Computed values

formula & space group & case & functional & remark & result \\
\hline
CH3CH2CH3/Mo(110) & - & - & rev-vdW-DF2 & this method missed its lab check on binding energies & harmonic free energy of adsorption at 10 Pa (200 °C) 0.69 eV; harmonic free energy of adsorption at 10 Pa (300 °C) 0.91 eV; harmonic free energy of adsorption at 10 Pa (400 °C) 1.12 eV \\
titanium monosilicide & Pnma & glide by [010] on the (001) slip plane, between atomic planes 1.28 Å apart, axes b < c < a & LDA on r2SCAN geometries & not checked against measurements & unstable stacking fault energy (relaxed only along the normal) 3293 mJ/m² \\
niobium monophosphide & I41md & - & rev-vdW-DF2 & - & shortest Nb-Nb distance 3.303 Å; shortest Nb-P distance 2.537 Å; shortest P-P distance 3.303 Å \\
amorphous phase of In-Ga-Zn-O with 3:1:2 cation stoichiometry & - & O atom (bonded to 2 In and 2 Zn at 2.04 to 2.19 Å), defect-free, quenched sample 6 & LAK on r2SCAN geometries & such values missed their lab check; a learned potential made the glass & quadrupole coupling C_Q of ¹⁷O -3.65 MHz \\
rutile TiO2 with 4 interstitial H and 1 Ti vacancy in 16 formula units & - & lowest arrangement found, stress-free, space group C2/m, the ideal rutile cell's axes a ≤ b & PBEsol on r2SCAN+rVV10 geometries & not checked against measurements & mean Born effective charge of H along a 0.76 e; mean Born effective charge of H along b 0.76 e; mean Born effective charge of H along c 0.78 e \\
a-InGaZnO4 at a low density of 4.75 g/cm³ & - & Ga atom (bonded to 4 O; 3.36 Å from the defect) at an O vacancy (charge 0; the missing O was bonded to 2 In and 1 Ga; nearest metals In at 1.5 Å, Ga at 1.9 Å, Zn at 3.0 Å, In at 3.1 Å and Ga at 3.4 Å) & HSE06 on r2SCAN geometries & such values missed their lab check; a learned potential made the glass; includes a lasting rearrangement of the glass & quadrupole coupling C_Q of ⁷¹Ga -16.1 MHz \\
Sc-doped wurtzite AlN with Sc on 29.2% of cation sites & - & stress-free, one quasi-random Al34Sc14N48 cell & r2SCAN & the same calculation in r2SCAN+rVV10 missed its lab check & optical permittivity perpendicular to c 4.86; optical permittivity along c 5.08 \\
amorphous HfO2 on amorphous SiO2 & - & O atom (bonded to 3 Hf at 2.02 to 2.08 Å; 1.3 Å into the amorphous HfO2 from the interface) in a stack & HSE06 ΔSCF & atoms' shifts narrowly missed their lab check; one small model of the interface & core-level O 1s binding-energy shift (relative to the mean line inside the amorphous HfO2) 0.03 eV \\